| formula | space group | system | theory | remark | substitution energy E_sub [eV] |
|---|---|---|---|---|---|
| hexagonal VB2 | - | point defect Cr_V, 1/8 substitution | MS-B86bl | - | 1.49 |
| WMoSe3Te | P-3m1, no. 164 | point defect Sb_Te, 1/8 substitution | rVV10 | - | 1.02 |
| hexagonal Mn3Ge | - | point defect Cu_Ge, 1/6 substitution | HSE06 hybrid DFT | - | 0.16 |
| SrRhPdP2 | I-4m2, no. 119 | point defect Li_Pd, 1/5 substitution | DFT (PBEsol) | - | -0.20 |
| Ti3TaIn2C2 | P3m1, no. 156 | point defect W_Ta, 1/4 substitution | r2SCAN+SOC | doubtful: it includes the strain energy of another functional's geometry | 1.05 |
| Ba4PdZn3 | Pmm2, no. 25 | point defect In_Zn (site 3 of 3), 1/12 substitution | DFT (PBEsol) | - | -0.46 |
| chalcopyrite MgSiP2 | I-42d | Nb substituting for Si, 1 in 10 | DFT-LDA | doubtful: it includes the strain energy of another functional's geometry | 1.29 |
| Cd4AsSe2I | I-42m, no. 121 | point defect Sb_Se, 1/8 substitution | DFT-LDA | doubtful: it includes the strain energy of another functional's geometry | 2.05 |
| Ba3Ag2 | R-3, no. 148 | point defect Au_Ag, 1/12 substitution | optB88-vdW | doubtful: it includes the strain energy of another functional's geometry | -0.98 |
| In2Si2O7 | Fd-3m | W substituting for In, 1 in 8 | HSE06 hybrid DFT | doubtful: it includes the strain energy of another functional's geometry | 2.37 |
| SrPb2Te3 | C2/m, no. 12 | point defect In_Pb, 1/10 substitution | HSE06 hybrid DFT | - | 0.79 |
| orthorhombic perovskite BaTiO3 | - | point defect S_O (next to 2 Ti), 1/24 substitution | HSE06 hybrid DFT | - | 3.84 |